DFT results

clean Ru(0001), reaction RuO4 → RuO3* + O* (dissociative adsorption), surface cell area 1.01 nm² by r2SCAN+rVV10 (remark: a further reaction gives a lower product) → zero-point correction to the reaction energy (from the separated reactants to the product) -0.02 eV
gas-phase ion-pair formation e⁻ + CuCl(NCMe) → CuCl⁻ + MeCN⁺ + e⁻, NCMe: acetonitrile by CCSD(T)//ωB97X-D3(BJ) (remark: not checked against measurements) → thermochemical threshold energy at 0 K 12.74 eV
hexagonal carborundum [P6_3mc], (4,3) stacking fault on (0001), 6H polytype, Zhdanov notation read towards the Si face, fault repeat distance 48 Å by r²SCAN (remark: not checked against measurements) → theoretical band gap without the fault 2.395 eV
gas-phase reaction [Ga(vinyl)Cl2]2 → 2 Ga(vinyl)Cl2 by a collision-limit estimate on CCSD(T)//PBE0-D3(BJ) (remark: not checked against measurements) → log10 of an upper bound on the high-pressure rate constant in s⁻¹ (200 °C) 9.1, log10 of an upper bound on the high-pressure rate constant in s⁻¹ (300 °C) 10.9, log10 of an upper bound on the high-pressure rate constant in s⁻¹ (400 °C) 12.2
RuCp2 adsorbed on bare cubic TaN(100), distorted, coverage 0.65 per nm², intact by r2SCAN+rVV10 (remark: the thin slab distorts; the surface is metastable, as it has a lower form) → shortest bond from adsorbate C to surface Ta 3.03 Å, largest change in C-C bond length on adsorption 0.010 Å
amorphous In-Ga-Zn oxide (In:Ga:Zn = 3:1:2), Zn atom (neighbours O at 1.89, 1.98 and 2.01 Å; H at 1.72 Å; nearest metal Ga at 3.12 Å; 1.72 Å from the defect) at an O vacancy holding two H (charge 0; as two H on metals; the missing O was bonded to 1 In, 1 Ga and 2 Zn; nearest metals Zn at 1.9 Å, Ga at 1.9 Å, Zn at 2.2 Å, In at 2.8 Å and Ga at 3.4 Å) by r²SCAN (remark: not checked against measurements; a learned potential made the glass; with the core hole its sign may differ) → initial-state Zn 1s binding-energy shift (relative to its element's mean in the defect-free film) 0.28 eV, initial-state Zn 1s binding-energy shift (relative to the same atom without the defect) 0.02 eV
shorted PbTiO3 FeCAP (P4mm phase, (001) orientation) with RuO2-terminated SrRuO3(001) on both sides, 21 cation planes thick, ending in PbO, cubic perovskite SrRuO3 strained to fit the film, abrupt single-domain model, planes counted from the interface that the polarization points away from by r2SCAN+rVV10 (remark: not checked against measurements) → out-of-plane polar cation-anion offset in cation plane 13 0.36 Å, out-of-plane polar cation-anion offset in cation plane 14 0.28 Å, out-of-plane polar cation-anion offset in cation plane 15 0.36 Å, out-of-plane polar cation-anion offset in cation plane 16 0.28 Å, out-of-plane polar cation-anion offset in cation plane 17 0.36 Å, out-of-plane polar cation-anion offset in cation plane 18 0.28 Å
SiH2F2 adsorbate on the silicon-terminated (112) face of tetragonal-phase WSi2 by rev-vdW-DF2 → zero-point energy change on adsorption 0.01 eV, net Bader charge on the adsorbate -0.05 e, work function change on adsorption (one adsorbate per 1.24 nm²) 0.27 eV, highest harmonic wavenumber of the adsorbate 2213 cm-1